Simulation summary

Compound & System & Theory & Remark & Result \\
\hline
densified amorphous SiO2 & one triplet O2 molecule, at one cell's bottleneck, in a ring of 7 Si and 7 O atoms, centred 1.87 Å from the nearest atom of the undisturbed glass, closest contact O to O 2.36 Å & r²SCAN+rVV10 & not checked against measurements; the glass is a bond-switching model; the search can miss sites where the gas takes an electron or reacts & E$_{TS}$ − E$_{gas}$ for permeation (TS: highest point of the easiest path through the glass, gas: free-gas reference state) 1.88 eV; diffusion barrier (highest point on the lowest-barrier path through the glass, relative to the lowest-energy site) 1.83 eV; ΔZPE (permeation barrier) 0.07 eV \\
organosilicate glass (SiCOH) with 25% of its bridges as Si-CH$_{2}$-Si (Si$_{32}$C$_{16}$O$_{48}$H$_{32}$ model) & one H2 molecule, at the bottleneck of one cell, ring of 9 Si, 1 C and 8 O atoms, centered 2.17 Å from the nearest atom of the unperturbed glass, shortest contact H–H 2.06 Å & r²SCAN on r²SCAN+rVV10 geometries & not checked against measurements; the glass is a bond-switching model & E$_{TS}$ − E$_{gas}$ for permeation (TS: highest point of the easiest path through the glass, gas: free-gas reference state) 0.40 eV; diffusion barrier (highest point on the lowest-barrier path through the glass, relative to the lowest-energy site) 0.46 eV \\
organosilicate glass (SiCOH) with CH3/Si = 2/3 (Si$_{27}$C$_{18}$O$_{45}$H$_{54}$ model) & one HCl molecule, diffusion bottleneck in a single cell, its center 2.34 Å from the closest atom of the guest-free glass, closest contact d(H···H) = 1.97 Å & r²SCAN+rVV10 & not checked against measurements; the glass is a bond-switching model; one of the path's saddles is unconfirmed, so the barrier may be too low; a lower path may be missing; the top is approximate, as no saddle converged & E$_{TS}$ − E$_{gas}$ for permeation (TS: highest point of the easiest path through the glass, gas: free-gas reference state) -0.07 eV; diffusion barrier (highest point on the lowest-barrier path through the glass, relative to the lowest-energy site) 0.37 eV; ΔZPE (permeation barrier) 0.03 eV \\
OSG (SiCOH) with one methyl group per three Si atoms (modeled as Si$_{30}$C$_{10}$O$_{55}$H$_{30}$) & one NO molecule, at one supercell's bottleneck, with a closest O–H contact of 2.44 Å and its centre 1.8 Å from the nearest atom of the empty host & rev-vdW-DF2 on r²SCAN+rVV10 geometries & not checked against measurements; the glass is a bond-switching model; the search can miss sites where the gas takes an electron or reacts; the top is approximate, as no saddle converged & E$_{TS}$ − E$_{gas}$ for permeation (TS: highest point of the easiest path through the glass, gas: free-gas reference state) 0.01 eV; diffusion barrier (highest point on the lowest-barrier path through the glass, relative to the lowest-energy site) 0.28 eV \\
C$_{96}$H$_{54}$ model of a-C:H at 36 at% H & one He atom, at the diffusion bottleneck of one model cell, within a ring of 21 carbon atoms, centred 1.48 Å from the nearest atom of the undistorted glass, with a closest contact of 1.77 Å between He and H & r²SCAN on r²SCAN+rVV10 geometries & not checked against measurements; the glass is a bond-switching model & E$_{TS}$ − E$_{gas}$ for permeation (TS: highest point of the easiest path through the glass, gas: free-gas reference state) 0.52 eV; diffusion barrier (highest point on the lowest-barrier path through the glass, relative to the lowest-energy site) 0.52 eV \\
vitreous TiO$_{2}$ & one He atom, at one supercell's bottleneck, with a closest He–O contact of 2.03 Å and its centre 1.77 Å from the nearest atom of the empty host & PBE0-D3(BJ) on r²SCAN+rVV10 geometries & not checked against measurements; a learned potential made the glass; what the saddle joins is unconfirmed; the barrier is only a lower bound for its path & E$_{TS}$ − E$_{gas}$ for permeation (TS: highest point of the easiest path through the glass, gas: free-gas reference state) 1.28 eV; diffusion barrier (highest point on the lowest-barrier path through the glass, relative to the lowest-energy site) 1.14 eV \\
OSG (SiCOH) with one methyl group per Si atom (modeled as Si$_{22}$C$_{22}$O$_{33}$H$_{66}$) & one CO2 molecule, at one supercell's bottleneck, with a closest O–H contact of 2.30 Å and its centre 1.13 Å from the nearest atom of the empty host & r²SCAN+rVV10 & not checked against measurements; the glass is a bond-switching model & E$_{TS}$ − E$_{gas}$ for permeation (TS: highest point of the easiest path through the glass, gas: free-gas reference state) 0.37 eV; diffusion barrier (highest point on the lowest-barrier path through the glass, relative to the lowest-energy site) 0.72 eV; ΔZPE (permeation barrier) 0.03 eV \\
a-SiO$_{2}$ (1 OH per 6 Si, Si$_{36}$O$_{75}$H$_{6}$ supercell) & one HF molecule, at the bottleneck of one simulation cell, within a ring of 9 Si and 9 O, centered 2.63 Å from the nearest atom of the unperturbed glass, shortest contact H···O 1.72 Å & PBE0-D3(BJ) on r²SCAN+rVV10 geometries & not checked against measurements; the glass is a bond-switching model; a lower path may be missing & E$_{TS}$ − E$_{gas}$ for permeation (TS: highest point of the easiest path through the glass, gas: free-gas reference state) -0.22 eV; diffusion barrier (highest point on the lowest-barrier path through the glass, relative to the lowest-energy site) 0.38 eV \\
P-doped silica glass (PSG, atomic P/Si = 1/8, Si$_{32}$P$_{4}$O$_{74}$ supercell) & one NH3 molecule, at the bottleneck of one simulation cell, within a ring of 7 Si, 2 P and 9 O, centered 2.32 Å from the nearest atom of the unperturbed glass, shortest contact H···O 2.05 Å & PBE0-D3(BJ) on r²SCAN+rVV10 geometries & not checked against measurements; the glass is a bond-switching model & E$_{TS}$ − E$_{gas}$ for permeation (TS: highest point of the easiest path through the glass, gas: free-gas reference state) 0.14 eV; diffusion barrier (highest point on the lowest-barrier path through the glass, relative to the lowest-energy site) 1.06 eV \\
vitreous Si$_{4}$O$_{5}$N$_{2}$ & one N2 molecule, at one cell's bottleneck, in a ring of 6 Si, 3 N and 3 O atoms, centred 2.06 Å from the nearest atom of the undisturbed glass, closest contact N to N 2.38 Å & PBE0-D3(BJ) on r²SCAN+rVV10 geometries & not checked against measurements; a learned potential made the glass & E$_{TS}$ − E$_{gas}$ for permeation (TS: highest point of the easiest path through the glass, gas: free-gas reference state) 2.64 eV; diffusion barrier (highest point on the lowest-barrier path through the glass, relative to the lowest-energy site) 2.71 eV \\
vitreous Al$_{2}$SiO$_{5}$ & one H2O molecule & rev-vdW-DF2 on r²SCAN+rVV10 geometries & not checked against measurements; a learned potential made the glass; for the intact gas, which may also react with the glass; in some cells a lower path may be missing, or one of the path's saddles is unconfirmed, so the barrier may be too low & median percolation barrier for permeation through 5 glass cells, each measured from the free gas 0.97 eV; activation energy for diffusion, from the most stable site to the top of the easiest path through the glass (median of 5 cells) 2.07 eV \\
vitreous Nb$_{2}$O$_{5}$ & one He atom, at the bottleneck of one simulation cell, within a ring of 5 Nb and 5 O, centered 2.15 Å from the nearest atom of the unperturbed glass, shortest contact He···O 2.26 Å & r²SCAN on r²SCAN+rVV10 geometries & not checked against measurements; a learned potential made the glass & E$_{TS}$ − E$_{gas}$ for permeation (TS: highest point of the easiest path through the glass, gas: free-gas reference state) 0.39 eV; diffusion barrier (highest point on the lowest-barrier path through the glass, relative to the lowest-energy site) 0.36 eV \\
H-free amorphous silicon oxycarbide with 9 at.% C (Si$_{42}$C$_{10}$O$_{64}$ model) & one Ne atom, at the bottleneck of one simulation cell, within a ring of 6 Si, 1 C and 5 O, centered 1.73 Å from the nearest atom of the unperturbed glass, shortest contact Ne···O 2.27 Å & r²SCAN+rVV10 & not checked against measurements; the glass is a bond-switching model & E$_{TS}$ − E$_{gas}$ for permeation (TS: highest point of the easiest path through the glass, gas: free-gas reference state) 1.10 eV; diffusion barrier (highest point on the lowest-barrier path through the glass, relative to the lowest-energy site) 1.26 eV; ΔZPE (permeation barrier) 0.04 eV \\
vitreous Si$_{3}$N$_{4}$ & one He atom & r²SCAN+rVV10 & not checked against measurements; a learned potential made the glass & median percolation barrier for permeation through 5 glass cells, each measured from the free gas 2.21 eV; permeation activation energy E$_{P}$ including zero-point energy (highest point of the easiest path across the glass, gas-phase reference, 5-cell median) 2.30 eV; activation energy for diffusion, from the most stable site to the top of the easiest path through the glass (median of 5 cells) 2.10 eV; zero-point-corrected migration barrier (maximum along the most favorable pathway through the glass, referenced to the deepest site, median of 5 simulation cells) 2.15 eV \\
a-SiCN:H with 21 at.% H (modeled as Si$_{46}$N$_{32}$C$_{26}$H$_{28}$) & one Kr atom & r²SCAN on r²SCAN+rVV10 geometries & not checked against measurements; the glass is a bond-switching model & median percolation barrier for permeation through 5 glass cells, each measured from the free gas 3.79 eV \\
vitreous AlN & one H2 molecule, at the migration bottleneck of one model cell, inside a ring containing 3 Al and 3 N, centre 1.78 Å from the nearest atom of the guest-free glass, minimum guest–host distance 1.76 Å (H–Al) & r²SCAN on r²SCAN+rVV10 geometries & not checked against measurements; a learned potential made the glass; for the intact gas, which may also react with the glass & E$_{TS}$ − E$_{gas}$ for permeation (TS: highest point of the easiest path through the glass, gas: free-gas reference state) 3.98 eV; diffusion barrier (highest point on the lowest-barrier path through the glass, relative to the lowest-energy site) 3.73 eV \\